Formula	Theory	Remark	Result
film of Fm-3m HfN(100) on Fm-3m Co(111), coincidence cell 2	r²SCAN+rVV10	-	W_sep 3.58 J/m^2; minimum interfacial distance 2.63 Å; work function of HfN minus that of Co -2.68 eV
monolayer TiS3 on IrO2(110)	r²SCAN+rVV10 with HSE06 band edges	the sheet didn't stay whole; this method failed a lab check: a barrier's change between two contacts, against spectra	φBn 0.132 eV; φBp 0.983 eV